| compound | symmetry | case | theory | remark | result |
|---|---|---|---|---|---|
| ordered W₀.₅Mo₀.₅SSe | No. 187 | -1.5% biaxial strain in the (0001) plane | PET-OMAD-S+D3(BJ) (machine-learned potential) | - | energy relative to the unstrained cell 7.247 meV/atom; mean in-plane stress, positive in tension -4.495 GPa |
| Zn₂HfO₄ | No. 227 | - | HSE06@PBE | - | theoretical smallest direct gap 4.288 eV |
| NbMo2ReS8 | P3m1 | - | rev-vdW-DF2 | - | theoretical band gap 0.00 eV |
| Ge₅Sn | No. 119 | +1.5% uniaxial strain along [001] | LDA | - | volume 24.6 Å³ per atom |
| TaSi4C5 | P3m1 | - | r2SCAN | - | lattice constant a 3.138 Å; lattice constant c 13.07 Å; density 5.265 g/cm³; mean distance to the nearest neighbour 1.912 Å; shortest distance from Ta to its first shell of neighbours 2.031 Å; longest distance from Ta to its first shell of neighbours 2.160 Å |
| nickel selenide | - | two-dimensional crystal, +2% biaxial strain in its plane | SevenNet-0 (machine-learned potential) | - | energy relative to the unstrained cell 1.300 meV/atom; mean in-plane stress, positive in tension 0.316 N/m |
| NbTiSi₄ | No. 12 | +1.5% biaxial strain in the (001) plane | PET-OMat-S (machine-learned potential) | - | volume 15.0 Å³ per atom |
| ordered Si₀.₅Ge₀.₅ | No. 194 | - | PBE | - | mean Fermi velocity 11.71 10⁵ m/s; energy relative to the Pmm2 structure 318.4 meV/atom |
| Ru₂PtNi | No. 12 | on the lattice of Fe2PtNi | PBE | - | mean distance to the nearest neighbour 2.562 Å; mean distance from the Ru site to its 12 nearest neighbours 2.624 Å |
| iridium ditelluride | No. 164 | - | PET-OMat-S (machine-learned potential) | doubtful: it includes the strain energy of another functional's geometry | energy relative to the pyrite structure -28.16 meV/atom |
| PtCoNiSi₆ | No. 44 | - | MS2 | - | density of states within about 0.2 eV of the Fermi level 0.140 states/eV per atom |
| ordered ZrS₁.₅Se₀.₅ | No. 187 | - | GFN1-xTB (tight binding) | doubtful: it relaxed to a cell whose proportions differ from the given one's by over 8% | lowest optical phonon at the zone centre (negative if imaginary) 17.66 cm⁻¹ |